diamond cubic Si (space group Fd-3m), interstitial vanadium (V, which isn't a vacancy), charge +1, spin 2, about D2d symmetry, nucleus: Si with 4 Si at 2.35 to 2.36 Å, 4.52 Å from the atom with the most spin, mean of 8 alike by hybrid DFT (HSE06) (remark: the ground state is unsure) => integrated spin magnetization in the atom's Voronoi volume 0.006 electrons, s contribution to the site's PAW-sphere spin magnetisation 0.002 electrons, local p-channel spin population (PAW-sphere projection) -0.001 electrons, d contribution to the site's PAW-sphere spin magnetisation 0.001 electrons